## AlBNP (space group P3m1), (11-20) surface, 6.3 Å film
rev-vdW-DF2 results
remark: doubtful: it includes the strain energy of another functional's geometry
surface energy per unit area: 1.51 J/m^2

## Hf2TiC3 (110) (space group I4/mmm), 11.3 Å film
vdW-DF-cx results
remark: doubtful: it includes the strain energy of another functional's geometry
surface energy per unit area: 2.08 J/m^2

## LiFeP (100) (space group P4/nmm), 9.1 Å film
DFT-PBEsol results
remark: doubtful
surface energy per unit area: 1.87 J/m^2

## CsCl-type LiPd (110), 4.2 Å film
DFT-PBE results
surface energy per unit area: 0.98 J/m^2

## L12 Ni3Si (111), 6.0 Å film
RPBE results
remark: doubtful: it includes the strain energy of another functional's geometry
surface energy per unit area: 1.79 J/m^2

## Ru3Pt (space group Imm2), (100) surface, 6.8 Å film
DFT-r2SCAN results
surface energy per unit area: 3.05 J/m^2

## B2 WMo (110), 4.5 Å film
PET-MAD-S 1.6 (machine-learned potential) results
surface energy per unit area: 3.11 J/m^2

## ε-FeSi (001), 6.6 Å film
PET-OMat-S (machine-learned potential) results
surface energy per unit area: 2.20 J/m^2

## SrCa (110) (space group P4/mmm), 14.4 Å film
DFT-PBEsol results
surface energy per unit area: 0.64 J/m^2

## PdTeSe (11-20) (space group P3m1), 7.8 Å film
DFT-PBEsol results
surface energy per unit area: 0.83 J/m^2

## TaTiO4 (010) (space group Cmmm), 10.2 Å film
SevenNet-l3i5 (machine-learned potential) results
surface energy per unit area: 0.55 J/m^2

## MnSe2 (space group Pa-3), (001) surface, 5.8 Å film
DFT (LDA) results
remark: not the ground state; doubtful: it includes the strain energy of another functional's geometry
surface energy per unit area: 0.82 J/m^2